formula  system  method  remark  thermodynamic transition level ε(+1/-1) relative to the valence band maximum of amorphous In₂O₃ [eV]
Hf-site In near the a-HfO₂/a-In₂O₃ interface  z = 2.2 Å into a-HfO₂ (z = 0 at interface 1), bonding neighbors: 6 O  HISS  one site in one model; involves a charge at which the stack's own anions bond to each other; the same calculation in HSE06 missed its lab check  2.03